With HSE, we obtain for MoInF6 in R-3, No. 148 a lattice constant a of 5.520 Å and a lattice constant c of 14.31 Å.
Calculations on Fe3C in P6322 with LDA yield a density of states within about 0.4 eV of the Fermi level of 0.914 states/eV per atom, a spin polarisation near the Fermi level of -28.94 % and a largest spin moment on one atom of 1.830 μB.
Calculations on O substituting for N (site 2 of 2) in Sc5MoN6 in C2/m (1 in 18) with HSE (remark: doubtful: the cells may differ in a second way, such as a distortion that only some of them made, so their differences needn't come from the stated change) yield a substitution energy of -2.9 eV.
With PET-OMat-S (machine-learned potential), we obtain for the (0001) face of Au2ZnGa2 in P-3m1, No. 164 (t_film = 10.5 Å) a surface energy of 0.4 J/m².
Calculations on the (0001) face of Fe6Co in R-3m, No. 166 (t_film = 17.0 Å) with r²SCAN yield a theoretical band gap of 0.0 eV.
Calculations on Ni-site W in Co3Ni in P6_3/mmc, No. 194 (1/6 substitution) with vdW-DF-cx yield a density of states within about 0.4 eV of the Fermi level of 1.022 states/eV per atom, a spin polarisation near the Fermi level of -46.67 %, a net spin moment of the cell of 28.86 μB and a largest spin moment on one atom of 1.622 μB.
Calculations on the neutral O interstitial in Sc2Pt3Al in R-3m, No. 166 (24-atom supercell, elemental reference states) with LDA (remark: doubtful: it includes the strain energy of another functional's geometry) yield a formation energy of -3.7 eV.
With GGA-PBEsol, we obtain for Mn-site Cu in LiMnPO4 in Cmcm, No. 63 (1/4 substitution) (remark: not the ground state) a net spin moment of the cell of 14 μB and a largest spin moment on one atom of 4.126 μB.
Calculations on stannite Cu2CoSnSe4 with r2SCAN+rVV10 yield a largest spin moment on one atom of 2.292 μB.
With r²SCAN, we obtain for Hf2Ta3Nb2C7 in R-3m a formation energy of -0.9 eV per atom.
With r²SCAN, we obtain for Ir-site Sn in Sr4IrO6 in R-3c, No. 167 (1/4 substitution) a substitution energy of -2.6 eV.
With r²SCAN, we obtain for the (11-20) face of CrN2 in P-6m2, No. 187 (t_film = 6.7 Å) (remark: doubtful) a magnetic moment of 0.3 μB per atom.
With LDA, we obtain for the (11-20) face of MnNi3Ga2 in P-3m1, No. 164 (t_film = 8.1 Å) a density of states within about 0.2 eV of the Fermi level of 0.637 states/eV per atom, a spin polarisation near the Fermi level of -23.54 % and a largest spin moment on one atom of 3.792 μB.
With PBEsol+DMFT, we obtain for FeGa in R-3m a largest lasting moment of a d shell in the paramagnet of 1.653 μB and a largest instantaneous moment of a d shell of 2.244 μB.
Calculations on Y substituting for La in La3IrIn3Sn2 in P-62m (16.7% Y) with r2SCAN+SOC yield a density of states within about 0.4 eV of the Fermi level of 0.363 states/eV per atom.
Calculations on the (10-10) face of CaCuAs in P-62m, No. 189 (t_film = 11.7 Å) with MACE-MPA-0 (machine-learned potential) yield a surface energy of 0.8 J/m².